Experiment gives unstrained Fe0.5Ni0.5 (alloy, Fm-3m) a saturation moment per atom of 1.56 μB (single crystal, 300 K, disordered, volume magnetization). Within PW91, L10 NiFe in P4/mmm, No. 123 (+1% (001) biaxial strain) is found to have a magnetic moment of 1.64 μB per atom. Mg2Co3Cu3C2 in P-4m2 (on the lattice of Mg2Co3Pt3C2) was studied in LAK, where its magnetic moment equals 0.50 μB per atom.